{"compound": "(010) NaSn3Te4 surface", "space_group": "Cmmm", "method": "r2SCAN+rVV10", "WF [eV]": 4.6}
{"compound": "O6Sc5", "space_group": "C2/m", "method": "anisotropic Eliashberg theory in r2SCAN", "Tc within anisotropic Migdal-Eliashberg theory at the r2SCAN level [K]": 6.1}
{"compound": "Li2CdTiO4", "space_group": "I-42m", "method": "r2SCANh", "net magnetization [μB/atom]": 0.0}
{"compound": "Si2Ta3", "space_group": "P4/mbm", "method": "r²SCAN", "median-to-maximum ratio of the plasma frequencies along the three principal axes": 1, "integrated solar absorptance A_sol of an optically flat surface [%]": 42, "localized surface plasmon resonance quality factor −ε1/ε2 at 1550 nm": 0.33, "reflectance at 1550 nm [%]": 73, "variation of reflectance R with polarisation at 1550 nm [points]": 7}
{"compound": "Pd9Sn2Ta", "space_group": "P4/mmm", "method": "r²SCAN", "average volume per atom [Å³/atom]": 16}
{"compound": "Ag2CdSiTe4", "space_group": "I-4", "method": "DD-RSH-CAM with spin-orbit coupling", "computed bandgap energy [eV]": 1.5}
{"compound": "O4SiZn2-III", "method": "r²SCAN", "D_calc [g cm⁻³]": 4.27, "ΔE vs. competing phases [meV atom⁻¹]": 14, "cohesive energy Ec [eV/atom]": 4.96, "experiment": "O4SiZn2 (willemite, R-3): density 3.9 g/cm³"}
{"compound": "Ba3In2O6", "space_group": "I4/mmm", "method": "r²SCAN", "max. principal κL (300 K, BTE, r2SCAN) [W/mK]": 2.62}